Crystal & Space group & System & Functional & Remark & Result \\
\hline
Al4PSb3 & R3m & neutral Sb vacancy (site 1 of 3), 32-atom cell, from the pure elements & LDA & doubtful: it includes the strain energy of another functional's geometry & formation enthalpy 3.37 eV \\
monoclinic TiNiAl$_{6}$ & C2 & - & TM & doubtful: it includes the strain energy of another functional's geometry & formation energy from the elements -0.29 eV atom⁻¹ \\
rhombohedral BaRhCu$_{2}$(11$\bar{2}$0) surface & R3m & 4.3 Å thick layer & PET-OMat-S (machine-learned potential) & - & E$_{surf}$ 0.90 J m⁻² \\
trigonal NaGeBiTe$_{3}$(11$\bar{2}$0) surface & P3m1 & 6.5 Å thick layer & PBEsol & - & IP 4.62 eV \\
monoclinic Ni$_{3}$CuSn$_{3}$(0 1 0) surface & Cm & 10.1 Å thick layer & TM & - & WF 4.53 eV \\
Mg5Cu & P-62m & (10-10) surface, 13.8 Å film & rVV10 & doubtful & DOS within ~0.2 eV of E$_{F}$ 0.452 states/eV per atom \\
TaRuFeAl & F-43m & neutral Al-on-Fe antisite, 32-atom cell, from the pure elements & r²SCAN+rVV10 & - & formation enthalpy 1.06 eV \\
tetragonal Hf$_{3}$Ge$_{2}$ & P4/mbm & sodium-for-hafnium substitution (Na$_{\mathrm{Hf}}$) (4-fold site), substituted fraction x = 1/18 & HSE06 & - & ΔE$_{sub}$ 2.36 eV \\
M-type gadolinium tantalate & C2/c & fluorine-for-oxygen substitution (F$_{\mathrm{O}}$) (4-fold site), x_F = 12.5% & HSE06 & doubtful: the run may have ended in a false, metastable or unconverged electronic or spin state & net spin magnetization integrated over the cell 13 μ_B \\
trigonal Fe$_{2}$Co$_{3}$Ga & P$\bar{3}$m1 & - & PBEsol & - & formation energy from the elements -0.17 eV atom⁻¹ \\
trigonal CaMn$_{2}$As$_{2}$ & P$\bar{3}$m1 & phosphorus-for-arsenic substitution (P$_{\mathrm{As}}$), substituted fraction x = 1/12 & PBE0 & - & computed largest spacing between adjacent energy levels near the Fermi level 1.755 eV; computed HOMO-LUMO gap 1.755 eV; net spin magnetization integrated over the cell 0.000 μ_B; largest local spin magnetic moment μ$_{spin}$ 4.443 μ_B \\
tetragonal Ti$_{2}$RhSi$_{2}$ & P4/mbm & germanium-for-silicon substitution (Ge$_{\mathrm{Si}}$), substituted fraction x = 1/12 & PBEsol & - & DOS within ~0.4 eV of E$_{F}$ 0.576 states/eV per atom \\
orthorhombic Sr$_{2}$Ag$_{3}$ZnAl$_{4}$ & C222 & - & PBEsol & - & DOS within ~0.4 eV of E$_{F}$ 0.468 states/eV per atom \\
rhombohedral PbAl$_{2}$ZrO$_{6}$ & R3 & neutral zirconium on the aluminum site (Zr$_{\mathrm{Al}}$) (site 1 of 2), 70-atom simulation cell & PBEsol & - & net spin magnetization integrated over the cell 1 μ_B; largest local spin magnetic moment μ$_{spin}$ 0.149 μ_B \\
monoclinic CoPd$_{4}$Pt$_{4}$ & Cm & - & OFR2 & - & net spin moment 0.43 μB per atom \\
GaB3N3P & P3m1 & (11-20) surface, 5.8 Å film & HSE06 & - & IP 5.26 eV \\